{"formula": "Zn₆S₃Se₂Te", "sg": "No. 156", "case": "neutral oxygen interstitial (Oᵢ), 36-atom supercell, elemental reference states", "xc": "BEEF-vdW", "remark": "doubtful: it includes the strain energy of another functional's geometry", "formation energy [eV]": -0.11}